First-principles data

orthorhombic intermetallic Nb2PtAl3 (Cmmm, orthorhombic)
functional: r2SCAN
energy of formation: -0.63 eV/atom

FeSi-type ruthenium monosilicide, -3% uniaxial deformation along [001]
functional: rVV10
volume: 13.4 Å³/atom

cubic intermetallic RhAl3 (Pm-3n, cubic)
functional: r2SCAN
density of states within about 0.2 eV of the Fermi level: 0.155 states/eV per atom

trigonal In6N4PAs (P3m1, trigonal)
functional: r2SCAN+D4
energy of formation: -0.05 eV/atom

monoclinic C3BrN (P21/m, monoclinic), under 3 GPa
functional: PET-MAD-S 1.6+D3(BJ) (machine-learned potential)
lowest optical phonon at the zone centre (negative if imaginary): 46.88 cm⁻¹

hexagonal NaScCdH6 (sodium scandium cadmium hydride) (P-6, hexagonal)
functional: HSE06
volume: 10.0 Å³/atom

tetragonal intermetallic MoNi4 (I4/m, tetragonal), (001) plane strained biaxially by +3%, remaining dimensions unchanged
functional: HISS
density of states within about 0.2 eV of the Fermi level: 0.530 states/eV per atom
energy relative to the unstrained cell: 30.91 meV/atom
mean in-plane stress, positive in tension: 13.77 GPa

orthorhombic HgSnSe (mercury tin selenide) (Cmme, orthorhombic), (001) plane strained biaxially by +2%, remaining dimensions unchanged
functional: r2SCAN
density of states within about 0.2 eV of the Fermi level: 0.110 states/eV per atom